At the PBE+D3(BJ) level, K5NaS3 [P-62m] (remark: doubtful: it includes the strain energy of another functional's geometry) shows a formation enthalpy of -1.02 eV/atom.

At the DFT (PBE) level, BaPbZrNbO6 [P4/nmm] (remark: doubtful: it includes the strain energy of another functional's geometry) shows a relative energy E_rel (reference: F-43m ordering) of 2.531 meV/atom.

According to PBE+U, EuPdIn4 [No. 63] has a maximum local spin moment of 6.740 μ_B.

At the DFT (PBE) level, Rb3NbO8 [No. 121] shows an atomic volume of 17.7 Å3/atom.

According to MACE-MPA-0 (machine-learned potential), ordered PtAs1.75Sb0.25 [No. 146] has a lowest Γ-point phonon frequency excluding acoustic modes (imaginary reported as negative) of 86.87 1/cm.

At the DFT (r2SCAN) level, ordered W0.25Mo0.75N [No. 186] ((0001) biaxial strain, ε = -2%) shows an atomic volume of 9.8 Å3/atom.

At the DFT (PBE) level, TaWC2 [R-3m] (+1.2% uniaxial strain along [1-100]) shows a strain averaged over the two transverse directions of -0.330 %.

According to DFT (PBEsol), ZnTe [P63mc] has a lowest Γ-point phonon frequency excluding acoustic modes (imaginary reported as negative) of 38.61 1/cm.

According to WC, Ga3Te2S [No. 156] (ordering with P3m1 symmetry, 33% of pairs unlike) (remark: doubtful: a label or description may not fit the structure that was computed) has a DOS near EF (about ±0.4 eV) of 0.409 states/eV per atom.

At the DFT (PBEsol) level, GeSi2N4 [No. 6] ((100) biaxial strain, ε = -1%) shows an atomic volume of 11.1 Å3/atom.

At the DFT (PBE) level, CaSrHf2O6 [P4/mmm] shows an atomic volume of 14.1 Å3/atom.

According to PBE+D3, Zn3SeTe2 [No. 36] ((001) biaxial strain, ε = +1.5%) has a total energy per atom referenced to zero strain of 3.904 meV/atom and an average of the two in-plane principal stresses (tension taken as positive) of 1.456 GPa.